Simulation summary

formula  space group  theory  result
Pd-Au-Cu compound Pd2AuCu  P4/mmm  PET-OMat-S (machine-learned potential)  shear modulus (VRH average) 39.65 GPa; polycrystalline Young's modulus (Hill) 109.1 GPa; elastic stiffness c11 172.5 GPa; elastic stiffness c12 128.2 GPa; elastic stiffness c13 133.3 GPa; elastic stiffness c33 177.4 GPa
Al7PSb6  I-4m2  PET-OMAD-S (machine-learned potential)  shear modulus (VRH average) 29.88 GPa; polycrystalline Young's modulus (Hill) 75.83 GPa; elastic stiffness c11 100.2 GPa; elastic stiffness c12 23.24 GPa; elastic stiffness c13 41.10 GPa; elastic stiffness c33 81.23 GPa
cobalt bismuth sulfide CoBiS  Pmn21  HSE06  shear modulus (VRH average) 75.23 GPa; polycrystalline Young's modulus (Hill) 182.2 GPa; Hill-averaged Poisson ratio 0.211; v_L (polycrystal) 4.729 km s⁻¹; transverse sound velocity v_t of the polycrystalline aggregate 2.862 km s⁻¹; elastic Debye temperature θ_D 358.8 K
Na2Al2Se3S  P1  PET-OMat-S (machine-learned potential)  shear modulus (VRH average) 10.09 GPa; polycrystalline Young's modulus (Hill) 24.60 GPa; maximum phonon frequency at Γ (simulation cell) 452.7 cm⁻¹; energy relative to the composition-weighted average of NaAlSe2 and NaAlS2 in their C2/c forms 1.863 meV/atom; Hill-averaged Poisson ratio 0.219; v_L (polycrystal) 3.079 km s⁻¹
Rb2YScSe3S  Pm  SevenNet-0 (machine-learned potential)  shear modulus (VRH average) 20.30 GPa; polycrystalline Young's modulus (Hill) 51.74 GPa; maximum phonon frequency at Γ (simulation cell) 239.3 cm⁻¹; energy relative to the composition-weighted average of Rb2YScSe4 and Rb2YScS4 in their P2/m forms 0.037 meV/atom; Hill-averaged Poisson ratio 0.275; v_L (polycrystal) 3.988 km s⁻¹
ScGa2Al2N5  R3m  SevenNet-l3i5 (machine-learned potential)  shear modulus (VRH average) 66.60 GPa; polycrystalline Young's modulus (Hill) 177.1 GPa; elastic stiffness c11 310.5 GPa; elastic stiffness c12 118.4 GPa; elastic stiffness c13 86.92 GPa; elastic stiffness c33 349.4 GPa
BaMgAu2Al2  P-3m1  MACE-MPA-0 (machine-learned potential)  shear modulus (VRH average) 26.75 GPa; polycrystalline Young's modulus (Hill) 69.18 GPa; elastic stiffness c11 110.9 GPa; elastic stiffness c12 51.08 GPa; elastic stiffness c13 31.04 GPa; elastic stiffness c33 72.65 GPa
Sc3GeSe2  Immm  MACE-MPA-0 (machine-learned potential)  shear modulus (VRH average) 52.88 GPa; polycrystalline Young's modulus (Hill) 125.6 GPa; Hill-averaged Poisson ratio 0.187; v_L (polycrystal) 5.304 km s⁻¹; transverse sound velocity v_t of the polycrystalline aggregate 3.290 km s⁻¹; elastic Debye temperature θ_D 393.3 K